DFT results

cubic BaCl2 (space group Fm-3m), (110) surface, 15.5 Å film
functional: r2SCAN meta-GGA
remark: doubtful: it includes the strain energy of another functional's geometry
surface energy: 0.3 J/m^2

Ni2AsBi (space group P-6m2), (11-20) surface, 3.8 Å thin film
functional: r2SCAN meta-GGA
surface energy: 0.5 J/m^2

ordered AlP0.8As0.2 (space group Imm2), (100) surface, 3.9 Å thin film
functional: PBE+D3(BJ)
remark: doubtful: it includes the strain energy of another functional's geometry
surface energy: 0.9 J/m^2

Ru2Al3 (space group I4/mmm), (001) surface, 7.1 Å film
functional: DFT-LDA
remark: doubtful: it includes the strain energy of another functional's geometry
surface energy: 1.5 J/m^2

NiAl2 (space group P-3m1), (11-20) surface, 5.6 Å thin film
functional: DFT (PBE)
remark: doubtful: it includes the strain energy of another functional's geometry
surface energy: 1.4 J/m^2

TiNiSi2 (space group Pmmn), (100) surface, 3.8 Å thin film
functional: DFT-LDA
remark: doubtful: it includes the strain energy of another functional's geometry
surface energy: 1.7 J/m^2

zircon-type lutetium orthovanadate (space group I41/amd), (110) surface, 7.4 Å thin film
functional: DFT (PBEsol)
surface energy: 0.9 J/m^2

AlV (space group P-6m2), (11-20) surface, 8.2 Å thin film
functional: DFT (PBE)
remark: doubtful: it includes the strain energy of another functional's geometry
surface energy: 2.0 J/m^2

β-sodium disulfide, (11-20) surface, 8.9 Å thin film
functional: r2SCAN meta-GGA
surface energy: 0.5 J/m^2

PtCuAl3 (space group P3m1), (11-20) surface, 6.4 Å film
functional: DFT-LDA
remark: doubtful: it includes the strain energy of another functional's geometry
surface energy: 1.6 J/m^2

CsReN2F2 (space group C2/c), (001) surface, 12.2 Å thin film
functional: DFT (PBE)
remark: doubtful: it includes the strain energy of another functional's geometry
surface energy: 0.0 J/m^2

orthorhombic platinum silicide (space group Pnma), (100) surface, 11.2 Å thin film
functional: DFT (PBE)
remark: doubtful: it includes the strain energy of another functional's geometry
surface energy: 1.5 J/m^2